{"formula": "clean (10-10) surface of wurtzite ZnO", "case": "surface Zn atom (bonded to 3 O, and to Cl of the adsorbate; level with the adsorbate-free surface's top heavy atom; Zn-O 1.94 to 2.08 Å, Zn-adsorbate Cl 2.29 Å) beside reacted HCl (split into Cl (on Zn) and H (on O)), 0.75 nm⁻² coverage", "xc": "PBEsol ΔSCF on r2SCAN+rVV10 geometries", "remark": "its lab check passed, but had no case like this; other products may be lower", "EB(Zn 2p3/2) − EB(substrate Zn 2p3/2) [eV]": 0.84}